At the r2SCAN+rVV10//rev-vdW-DF2 level, CHC(CF3)(O)O adsorbed on Ir(100) (remark: the same calculation in rev-vdW-DF2 missed its lab check) shows a formation energy (against CH4(g), H2O(g), HF(g) and H2(g)) of 5.13 eV.
At the DD-PBE0 level, a single N2 molecule in an interstitial position in amorphous 1:5 In-Zn oxide (for EF at the CB minimum and a reservoir of N2 gas, at the edge of a void where it settles at charge 0 as undissociated N2, one N having zero metal coordination and its partner attached to Zn at 2.23 Å) (remark: a learned potential made the glass; not checked against measurements; without dispersion; one site in one model; includes a lasting rearrangement of the glass) shows a formation energy (charge 0) of 1.18 eV.